First-principles data

## wurtzite indium antimonide, (0001)-plane biaxial strain: +1.6%, cell clamped out of plane
MACE-MPA-0+D3(BJ) (machine-learned potential) results
lowest optical phonon at the zone centre (negative if imaginary): 34.93 cm⁻¹

## InCuO (P4222)
MACE-MPA-0 (machine-learned potential) results
lowest optical phonon at the zone centre (negative if imaginary): -71.38 cm⁻¹

## Hg3Ba (Pm-3m, cubic)
PET-OMAD-S (machine-learned potential) results
lowest optical phonon at the zone centre (negative if imaginary): 15.26 cm⁻¹

## Zn3PbSeSTe2 (Cm, monoclinic)
PET-OMat-S (machine-learned potential) results
lowest optical phonon at the zone centre (negative if imaginary): 34.73 cm⁻¹

## Sc4Al3N7 (C2/m)
PBEsol results
lowest optical phonon at the zone centre (negative if imaginary): 182.3 cm⁻¹

## MnCrF4 (Cmmm)
MACE-MPA-0 (machine-learned potential) results
lowest optical phonon at the zone centre (negative if imaginary): -207.7 cm⁻¹

## NiAs-type PtSn (P63/mmc), -3% uniaxial strain along [11-20], other dimensions held
optB88-vdW results
lowest optical phonon at the zone centre (negative if imaginary): 70.26 cm⁻¹

## SnHfGe2O8 (I-4, tetragonal)
MACE-MPA-0 (machine-learned potential) results
lowest optical phonon at the zone centre (negative if imaginary): 118.4 cm⁻¹

## ZnSiO3 (C2/m), +2% uniaxial strain along [010]
r2SCAN results
lowest optical phonon at the zone centre (negative if imaginary): 101.3 cm⁻¹

## wurtzite cadmium selenide (P63mc, hexagonal)
PW91 results
lowest optical phonon at the zone centre (negative if imaginary): 33.33 cm⁻¹

## EuAl4 (I4/mmm)
PET-OMat-S (machine-learned potential) results
lowest optical phonon at the zone centre (negative if imaginary): 86.04 cm⁻¹

## D019 Ti3Ga (P63/mmc), +0.75% uniaxial strain along [11-20]
PBEsol results
lowest optical phonon at the zone centre (negative if imaginary): 131.4 cm⁻¹

## AlB3P4 (P-43m, cubic)
LDA results
lowest optical phonon at the zone centre (negative if imaginary): 212.0 cm⁻¹

## rubidium hydride (RbH) (P63/mmc, hexagonal)
PBE results
lowest optical phonon at the zone centre (negative if imaginary): 55.41 cm⁻¹

## PbZnSSe (P4/mmm)
MACE-MPA-0 (machine-learned potential) results
lowest optical phonon at the zone centre (negative if imaginary): -139.9 cm⁻¹

## ZnHg2S2Se (Imm2, orthorhombic)
PET-OMat-S (machine-learned potential) results
lowest optical phonon at the zone centre (negative if imaginary): 28.10 cm⁻¹